RPBE//rev-vdW-DF2 gives SiH3SiH2 on Si-terminated NbSi2(10-12) with 5.2 I atoms per nm² preadsorbed (slab cell with a surface area of 1.53 nm²) (remark: the same calculation in rev-vdW-DF2 missed its lab check on clean surfaces; the layer rearranges into a higher form than its reference, and a lower one may exist; an adsorbed state may be short-lived; the clean surface was searched harder than the layer) a change in E_ads with respect to the pristine surface (positive = less strongly bound) of 0.60 eV.
r²SCAN+rVV10//rev-vdW-DF2 predicts that SiH3N(CH3)2 adsorbed on Ru/Si-terminated CsCl-type RuSi(110) precovered with 6.2 CO per nm² (slab cell with a surface area of 0.97 nm²) (remark: the same calculation in rev-vdW-DF2 missed its lab check on clean surfaces; the surface itself rearranges; an adsorbed state may be short-lived; it may split as it lands) has a change in E_ads with respect to the pristine surface (positive = less strongly bound) of 0.61 eV.
r²SCAN+rVV10//rev-vdW-DF2 predicts that SiH2Cl2 on diazabutadiene-precovered (0.7 iPr-dad nm⁻²) Si-terminated CoSi2(111) (1.49 nm² cell, iPr-dad: 1,4-diisopropyl-1,4-diazabutadiene) (remark: the same calculation in rev-vdW-DF2 missed its lab check on clean surfaces; the clean surface's cell may differ in width) has a change in E_ads with respect to the pristine surface (positive = less strongly bound) of -0.08 eV.
r²SCAN+rVV10//rev-vdW-DF2 predicts that Si3H8 adsorbed on Ni/Si-terminated NiSi(111) precovered with 1.7 CH2CHCH2 per nm² (1.16 nm² cell) (remark: the same calculation in rev-vdW-DF2 missed its lab check on clean surfaces; an adsorbed state may be short-lived) has a change in E_ads with respect to the pristine surface (positive = less strongly bound) of 0.02 eV.
r²SCAN+rVV10//rev-vdW-DF2 predicts that N2H4 adsorbed on (10-15)-oriented Ru precovered with ethylbenzene at 1.8 × 10¹⁴ molecules/cm² (1.69 nm² cell, PhEt: ethylbenzene) (remark: the same calculation in rev-vdW-DF2 missed its lab check on clean surfaces; the clean surface's cell may differ in width) has a change in E_ads with respect to the pristine surface (positive = less strongly bound) of 0.70 eV.
rev-vdW-DF2 predicts that Rh(MeCp)(chd) adsorbed on Rh(211) precovered with 7.9 O per nm² (1.78 nm² cell, chd: 1,3-cyclohexadiene) (remark: this method missed its lab check on clean surfaces; the layer rearranges into a higher form than its reference, and a lower one may exist; an adsorbate's ring lies on the surface, and has nearly left its metal; it binds differently on the clean surface) has a change in E_ads with respect to the pristine surface (positive = less strongly bound) of 1.91 eV.
RPBE//rev-vdW-DF2 predicts that H adatom on Al-terminated RuAl(100) at an H precoverage of 13.6 nm⁻² (slab cell with a surface area of 1.61 nm²) (remark: the same calculation in rev-vdW-DF2 missed its lab check on clean surfaces; the clean surface's cell may differ in width) has a change in E_ads with respect to the pristine surface (positive = less strongly bound) of 0.02 eV.
rev-vdW-DF2 gives Si3H8 on Si-terminated Mo3Si(110) with 7.4 Br atoms per nm² preadsorbed (slab cell with a surface area of 1.35 nm²) (remark: this method missed its lab check on clean surfaces; it may split as it lands; it binds differently on the clean surface) a change in E_ads with respect to the pristine surface (positive = less strongly bound) of 1.77 eV.
RPBE//rev-vdW-DF2 predicts that O(ads) on Ir(111) precovered with C5H5 at 1.2 groups/nm² (slab cell with a surface area of 1.61 nm²) (remark: the same calculation in rev-vdW-DF2 missed its lab check on clean surfaces; the clean surface's cell may differ in width) has a change in E_ads with respect to the pristine surface (positive = less strongly bound) of 0.04 eV.
rev-vdW-DF2 gives Si2Cl6_ad on the CoSi(100) facet terminated by both Co and Si and already bearing CO at a surface density of 3.4 nm⁻² (slab cell with a surface area of 1.17 nm²) (remark: this method missed its lab check on clean surfaces; an adsorbed state may be short-lived) a change in E_ads with respect to the pristine surface (positive = less strongly bound) of 0.64 eV.
rev-vdW-DF2 gives Al(CH3)3 on Al-terminated Al3Ti(110) with 8.6 Br atoms per nm² preadsorbed (slab cell with a surface area of 1.4 nm²) (remark: this method missed its lab check on clean surfaces; the surface itself rearranges; the layer rearranges into a lower form than its reference; an adsorbed state may be short-lived; it may split as it lands; the layer has a lower arrangement that the search missed; may include a further rebuilding of the surface; it binds differently on the clean surface) a change in E_ads with respect to the pristine surface (positive = less strongly bound) of 0.47 eV.
optB88-vdW//rev-vdW-DF2 predicts that AlH3(N(CH3)3) adsorbed on Al/Co-terminated CoAl(110) precovered with 3.3 PF3 per nm² (0.91 nm² cell) (remark: the same calculation in rev-vdW-DF2 missed its lab check on clean surfaces; it may split as it lands) has a change in E_ads with respect to the pristine surface (positive = less strongly bound) of -0.08 eV.
r²SCAN+rVV10//rev-vdW-DF2 gives SiHCl2 adsorbed on Si-terminated MnP-type RhSi(011) (axes b < a < c) precovered with 4.4 CH2CHCH2 per nm² (slab cell with a surface area of 1.58 nm²) (remark: the same calculation in rev-vdW-DF2 missed its lab check on clean surfaces; the layer rearranges into a higher form than its reference, and a lower one may exist; an adsorbed state may be short-lived) a change in E_ads with respect to the pristine surface (positive = less strongly bound) of 1.02 eV.
optB88-vdW//rev-vdW-DF2 predicts that Mo(C6H6) adsorbed on Mo(321) precovered with 16.2 O per nm² (1.11 nm² cell) (remark: the same calculation in rev-vdW-DF2 missed its lab check on clean surfaces; an adsorbed state may be short-lived; an adsorbate's ring lies on the surface, and has nearly left its metal; it binds differently on the clean surface) has a change in E_ads with respect to the pristine surface (positive = less strongly bound) of 0.32 eV.
RPBE//rev-vdW-DF2 gives a SiH3SiH2SiH2 surface species on the silicon termination of C54-TiSi2(111) with C6H6 preadsorbed at an areal density of 1.7 nm⁻² (slab cell with a surface area of 1.82 nm²) (remark: the same calculation in rev-vdW-DF2 missed its lab check on clean surfaces; an adsorbed state may be short-lived; the clean surface's cell may differ in width) a change in E_ads with respect to the pristine surface (positive = less strongly bound) of 0.00 eV.
rev-vdW-DF2 predicts that TiI4 adsorbed on Al-terminated γ-TiAl(110) precovered with 3.7 CH3CH(CH2)CH3 per nm² (slab cell with a surface area of 1.37 nm²) (remark: this method missed its lab check on clean surfaces; the surface itself rearranges; an adsorbed state may be short-lived; may include a further rebuilding of the surface; it binds differently on the clean surface) has a change in E_ads with respect to the pristine surface (positive = less strongly bound) of 0.21 eV.